Formula; Symmetry; Theory; Result
TaV₂CN₂; Cm; DFT-LDA; density of states within about 0.2 eV of the Fermi level 0.611 states/eV per atom
TiIrRhCu; F4̄3m; GGA-PBEsol; lowest optical phonon at the zone centre (negative if imaginary) 152.9 cm⁻¹
Sc₄BiSb₃S₄; I4mm; r2SCAN+SOC; formation energy -1.36 eV per atom
YNiGa; P63/mmc; r²SCAN; lowest optical phonon at the zone centre (negative if imaginary) 82.09 cm⁻¹